{"formula": "Sr2InAs2", "sg": "No. 36", "xc": "r2SCAN+rVV10", "⟨ε2^inter⟩ (800–2500 nm)": 4.0}
{"formula": "Ca2MgNi4P3", "sg": "No. 115", "xc": "DFT (r2SCAN)", "⟨ε2^inter⟩ (800–2500 nm)": 25}